Calculated properties

At the LDA level, the (100) facet of monoclinic Ag2Ca3F8 (#10) (13.3 Å thick) shows an EA of 4.21 eV.